Simulation summary

crystal  space group  case  theory  remark  result
Pb2Se3Sn2Te  #8  -  r²SCAN+rVV10  doubtful: the gap is so narrow that the bands may be inverted  electron effective mass 0.30 m0
Ni2V3  #139  +2% uniaxial strain along [001]  r2SCAN  -  average lateral strain -0.544 %